DFT results

Bi3SbSe2Te4, two-dimensional structure / PBEsol (remark: doubtful) / ionization potential: 5.69 eV
(11-20)-oriented In4GaAs4Sb surface (R3m), 6.5 Å film / LAK (remark: doubtful: it includes the strain energy of another functional's geometry) / surface energy: 0.59 J/m²
TiW (Cmmm), (010) surface, 11.4 Å film / PBE / density of states within about 0.2 eV of the Fermi level: 1.450 states/eV per atom
Al3InPAs2Sb (Amm2) / PET-OMat-S (machine-learned potential) / bulk modulus: 65 GPa
(100)-oriented KIn4 surface (I4/mmm), 4.9 Å film / r2SCAN+D3(BJ) / work function: 3.53 eV
(110)-oriented CsBrF surface (I4/mmm), 6.1 Å film / LDA / electron affinity: 3.13 eV
NbMoW2Se8 (Pmm2) / optB88-vdW (remark: doubtful: it includes the strain energy of another functional's geometry) / energy of mixing from NbW3Se8 and NbMo3Se8 in the Pmm2 structure: 0.545 meV/atom
Ti2CN (R-3m) / PBE / formation energy: -1.35 eV per atom
(110)-oriented CdSiBi2 surface (I-42d), 11.5 Å film / PBEsol / electron affinity: 4.16 eV
In4AsPO10 (P1), neutral In vacancy (site 4 of 4), 32-atom cell / HSEsol / calculated widest gap near the Fermi level: 0.753 eV / calculated gap between filled and empty levels: 0.659 eV / net spin moment of the cell: 1 μB / largest spin moment on one atom: 0.088 μB
SnSi4Ge5 (Cm), neutral Va_Si defect (site 2 of 2), 30-atom cell / r²SCAN / calculated widest gap near the Fermi level: 0.206 eV / calculated gap between filled and empty levels: 0.000 eV
RhAuPb4 (I422) / r²SCAN / density of states within about 0.4 eV of the Fermi level: 0.473 states/eV per atom